Simulation summary

Within DFT (r2SCAN), a substitutional tantalum impurity at the titanium site in InTi2N MAX phase (on 1 of 16 sublattice sites) is found to have an a-axis length of 3.068 Å, a unit-cell edge length c of 14.07 Å, a mean dopant–neighbour distance over the 3 closest atoms of 2.147 Å and a per-atom volume change ΔV/V0 of 0.267 %.